additional B atom in a-Ti₃₇Al₂₇C₃₆, averaged over structural models / r²SCAN on a learned potential's geometries (remark: a learned potential made the glass; too high, as those sites weren't relaxed in DFT) / median energy of its other sites above the most stable: 2.19 eV